Q: What does r2SCAN give for Zn4Au3CuLa2 in P-4m2, No. 115?
A: The per-atom electron population of the occupied Au(5d) states is 9.7, the band center ε_5d − E_F of occupied Au states is -5.05 eV, the per-atom electron population of the occupied Zn(3d) states is 10 and the band center ε_3d − E_F of occupied Zn states is -7.47 eV.

Q: What does r2SCAN give for AuCuPt in Cmcm, No. 63?
A: The per-atom electron population of the occupied Pt(5d) states is 9.1, the band center ε_5d − E_F of occupied Pt states is -2.91 eV, the per-atom electron population of the occupied Cu(3d) states is 9.8, the band center ε_3d − E_F of occupied Cu states is -2.35 eV, the per-atom electron population of the occupied Au(5d) states is 9.7 and the band center ε_5d − E_F of occupied Au states is -4.60 eV.

Q: What does r2SCAN give for Co12HoB6 in R-3m, No. 166?
A: The per-atom electron population of the occupied Ho(5d) states is 2.0, the band center ε_5d − E_F of occupied Ho states is -3.04 eV, the per-atom electron population of the occupied Co(3d) states is 7.8, the band center ε_3d − E_F of occupied Co states is -2.34 eV, the per-atom electron population of the occupied B(2p) states is 2.7 and the band center ε_2p − E_F of occupied B states is -4.45 eV.

Task: estimate the r2SCAN result for Ga2In4Mg5 in Pbam, No. 55.
Answer: per-atom electron population of the occupied Ga(4p) states 2.9 and band center ε_4p − E_F of occupied Ga states -3.00 eV

Q: What does r²SCAN+rVV10 give for PbAgCl3 in Cm, No. 8?
A: The per-atom electron population of the occupied Ag(4d) states is 9.9, the mean energy of the filled silver 4d states measured from the valence band edge is -1.82 eV, the per-atom electron population of the occupied Pb(6s) states is 2.0, the mean energy of the filled lead 6s states measured from the valence band edge is -6.62 eV, the per-atom electron population of the occupied Pb(6p) states is 1.3 and the per-atom electron population of the occupied Cl(3p) states is 5.5.

Task: estimate the r2SCAN result for Ba3YBi2O9 in P-3m1.
Answer: per-atom electron population of the occupied Ba(5p) states 5.9, band center ε_5p − E_F of occupied Ba states -12.71 eV, per-atom electron population of the occupied Y(4d) states 1.3, band center ε_4d − E_F of occupied Y states -3.82 eV, per-atom electron population of the occupied Bi(6s) states 1.1 and band center ε_6s − E_F of occupied Bi states -9.66 eV

Q: What does r²SCAN+rVV10 give for BaHgGa2Cl8 in R-3?
A: The per-atom electron population of the occupied Ga(4p) states is 1.5, the per-atom electron population of the occupied Cl(3p) states is 5.5 and the mean energy of the filled chlorine 3p states measured from the valence band edge is -3.49 eV.

Task: estimate the r²SCAN+U result for tavorite Li2FeVP2O8F2.
Answer: per-atom electron population of the occupied O(2p) states 5.1, mean energy of the filled oxygen 2p states measured from the valence band edge -4.17 eV, per-atom electron population of the occupied F(2p) states 5.7 and mean energy of the filled fluorine 2p states measured from the valence band edge -5.31 eV